DFT results

PBE gives Sc₃La₂N₅ [Immm, orthorhombic] a mean density of states in a window of roughly ±0.2 eV centred on EF of 0.093 states/eV per atom.

PBE predicts that a sheet of TaNbS2Te2 has a mean density of states in a window of roughly ±0.2 eV centred on EF of 0.821 states/eV per atom.

PBE gives TiSi [Cmmm, orthorhombic] a mean density of states in a window of roughly ±0.2 eV centred on EF of 0.589 states/eV per atom.

PBE predicts that GeCSi6 [Pm] (-1.5% biaxial strain in the (001) plane) has a mean density of states in a window of roughly ±0.2 eV centred on EF of 0.114 states/eV per atom, a strain energy of 5.757 meV atom⁻¹ and a mean in-plane normal stress in the tension-positive convention of -3.242 GPa.

r²SCAN predicts that ZnCuO₂ [P-4m2, tetragonal] has a mean density of states in a window of roughly ±0.2 eV centred on EF of 0.381 states/eV per atom, a Fermi-surface average of vF of 2.326 10⁵ m/s, a spin polarization near EF of -92.70 % and a largest single-site spin moment (m_max) of 0.619 μ_B.

LDA predicts that delta′-NbN [P6₃/mmc, hexagonal] has a mean density of states in a window of roughly ±0.2 eV centred on EF of 0.204 states/eV per atom.

r²SCAN predicts that GaGe₂InTe₅ [P3m1, trigonal] (on the lattice of ScGe2InTe5) has a mean density of states in a window of roughly ±0.2 eV centred on EF of 0.280 states/eV per atom.

PBEsol gives CrTa₄C₅ [R-3m, rhombohedral] (remark: doubtful) a mean density of states in a window of roughly ±0.2 eV centred on EF of 0.361 states/eV per atom.

PBE gives AuInSn3 [Cc] a mean density of states in a window of roughly ±0.2 eV centred on EF of 0.433 states/eV per atom.

PBE predicts that ZrGeH3 [Cmcm] (on the lattice of ZrPbH3) has a mean density of states in a window of roughly ±0.2 eV centred on EF of 0.210 states/eV per atom.

rev-vdW-DF2 predicts that GaCuO₂ [Cmc2₁, orthorhombic] (+1.5% biaxial strain in the (001) plane) (remark: doubtful) has a mean density of states in a window of roughly ±0.2 eV centred on EF of 0.111 states/eV per atom.

PBEsol predicts that Co₃Ti₃GeSi₂ [P-62m, hexagonal] has a mean density of states in a window of roughly ±0.2 eV centred on EF of 0.740 states/eV per atom.

PBE gives Ni₂Pt₄Ge₂Si [Amm2, orthorhombic] (-1% biaxial strain in the (001) plane) a mean density of states in a window of roughly ±0.2 eV centred on EF of 0.234 states/eV per atom.

LDA predicts that AuGaTe2 [P-3m1] has a mean density of states in a window of roughly ±0.2 eV centred on EF of 0.420 states/eV per atom and a Fermi-surface average of vF of 7.730 10⁵ m/s.

revPBE predicts that rock-salt SiC [Fm-3m, cubic] has a mean density of states in a window of roughly ±0.2 eV centred on EF of 0.144 states/eV per atom.

PBE predicts that NbO₂ [I4₁/amd, tetragonal] has a mean density of states in a window of roughly ±0.2 eV centred on EF of 0.247 states/eV per atom.

PBEsol gives FeMnSr₂O₆ [P4/mmm, tetragonal] (-0.75% biaxial strain in the (001) plane) a mean density of states in a window of roughly ±0.2 eV centred on EF of 0.300 states/eV per atom, a spin polarization near EF of 32.95 %, a largest single-site spin moment (m_max) of 2.764 μ_B, a strain energy of 1.615 meV atom⁻¹ and a mean in-plane normal stress in the tension-positive convention of -2.610 GPa.

RPBE gives WGeSi [Cmcm, orthorhombic] (-1% biaxial strain in the (010) plane) (remark: doubtful) a mean density of states in a window of roughly ±0.2 eV centred on EF of 0.178 states/eV per atom.

PBE predicts that NiCoFe₂ [P4/mmm, tetragonal] (-2.25% biaxial strain in the (001) plane, other dimensions held) has a mean density of states in a window of roughly ±0.2 eV centred on EF of 1.203 states/eV per atom, a Fermi-surface average of vF of 2.343 10⁵ m/s, a spin polarization near EF of -76.43 %, a largest single-site spin moment (m_max) of 2.687 μ_B and a mean in-plane normal stress in the tension-positive convention of -9.883 GPa.

PW91 predicts that TiMoN2 [P-3m1] (+3% uniaxial strain along [1-100]) has a mean density of states in a window of roughly ±0.2 eV centred on EF of 0.338 states/eV per atom and a Fermi-surface average of vF of 3.247 10⁵ m/s.

LAK predicts that Zr2CN [R-3m] (+1% biaxial strain in the (0001) plane, other dimensions held) has a mean density of states in a window of roughly ±0.2 eV centred on EF of 0.236 states/eV per atom and a Fermi-surface average of vF of 8.650 10⁵ m/s.

GFN1-xTB (tight binding) predicts that TiMoSe4 [P-6m2] (+1.5% uniaxial strain along [0001]) (remark: doubtful: it relaxed to a cell whose proportions differ from the given one's by over 8%) has a mean density of states in a window of roughly ±0.2 eV centred on EF of 0.333 states/eV per atom, a strain energy of 0.768 meV atom⁻¹ and a stress along the uniaxial loading direction (positive for tension) of 0.972 GPa.

optB88-vdW predicts that TiB [Pnma, orthorhombic] (-0.8% biaxial strain in the (001) plane) has a mean density of states in a window of roughly ±0.2 eV centred on EF of 0.498 states/eV per atom.

PBE predicts that rutile MoO2 [P42/mnm] (-2% uniaxial strain along [110]) has a mean density of states in a window of roughly ±0.2 eV centred on EF of 0.284 states/eV per atom, a spin polarization near EF of 65.98 %, a largest single-site spin moment (m_max) of 1.124 μ_B, a strain energy of 5.813 meV atom⁻¹ and a stress along the uniaxial loading direction (positive for tension) of -7.928 GPa.

TPSS predicts that Co₂RhIr [Cm, monoclinic] (+2% uniaxial strain along [010], other dimensions held) has a mean density of states in a window of roughly ±0.2 eV centred on EF of 1.445 states/eV per atom, a Fermi-surface average of vF of 2.912 10⁵ m/s, a spin polarization near EF of -7.28 % and a largest single-site spin moment (m_max) of 1.465 μ_B.

LDA gives NiPtCoFe₃ [P4mm, tetragonal] a mean density of states in a window of roughly ±0.2 eV centred on EF of 1.065 states/eV per atom, a spin polarization near EF of -72.27 % and a largest single-site spin moment (m_max) of 2.789 μ_B.

PBE gives ZnCu2 [I4/mmm] (-1% biaxial strain in the (001) plane) a mean density of states in a window of roughly ±0.2 eV centred on EF of 0.301 states/eV per atom, a Fermi-surface average of vF of 10.71 10⁵ m/s, a strain energy of 0.232 meV atom⁻¹ and a mean in-plane normal stress in the tension-positive convention of -0.476 GPa.

LDA gives Ag₂SrSi₂ [I4/mmm, tetragonal] a mean density of states in a window of roughly ±0.2 eV centred on EF of 0.283 states/eV per atom.

LAK predicts that ordered Zr₀.₂Ti₀.₈N [Immm, orthorhombic] (+2% biaxial strain in the (001) plane) has a mean density of states in a window of roughly ±0.2 eV centred on EF of 0.431 states/eV per atom.

WC predicts that TaMoW₂N₄ [P3m1, trigonal] (-3.6% uniaxial strain along [1-100]) has a mean density of states in a window of roughly ±0.2 eV centred on EF of 0.311 states/eV per atom.

optB86b-vdW predicts that NiAs-type MoN [P6₃/mmc, hexagonal] has a mean density of states in a window of roughly ±0.2 eV centred on EF of 0.479 states/eV per atom and a Fermi-surface average of vF of 6.811 10⁵ m/s.

PBEsol predicts that W3Re7 [P3m1] has a mean density of states in a window of roughly ±0.2 eV centred on EF of 0.941 states/eV per atom.